With DFT (r2SCAN), we obtain for Sr5CaAu6 in #71 a formation energy per atom of -0.8 eV per atom.
Calculations on Zr7Te in #225 with DFT (r2SCAN) yield a formation energy per atom of -0.2 eV per atom.
With r2SCAN+U, we obtain for Sr6Mn3RuO14 in Amm2 a formation energy per atom of -2.6 eV per atom.
With r2SCAN+rVV10, we obtain for AlSe in #12 a formation energy per atom of -0.8 eV per atom.
Calculations on MnScWO6 in P42nm with r2SCAN+U yield a formation energy per atom of -2.6 eV per atom.
With r2SCAN+U, we obtain for Er2CuB4O10 in #14 a formation energy per atom of -3.0 eV per atom.
Calculations on Y2Ru2In3 in #12 with DFT (r2SCAN) yield a formation energy per atom of -0.4 eV per atom.
With r2SCAN+U, we obtain for Cu2Pd3O8 in C2/m a formation energy per atom of -0.6 eV per atom.
Calculations on Fr2TbAgBr6 in Fm-3m with r2SCAN+rVV10 yield a formation energy per atom of -1.8 eV per atom.
Calculations on MnTiN2 in #141 with DFT (r2SCAN) yield a formation energy per atom of -1.2 eV per atom.
With DFT (r2SCAN), we obtain for IrPt3B2 in #12 a formation energy per atom of -0.2 eV per atom.
Calculations on PtAg2 in #164 with DFT (r2SCAN) yield a formation energy per atom of -0.1 eV per atom.